Calculated properties

Sc2(CN2)3 (scandium carbodiimide) [#193], gap: HSE06, wavelength: 589, thickness: 500 | r²SCAN | calculated Kane energy at the minimum direct band gap 0.00 eV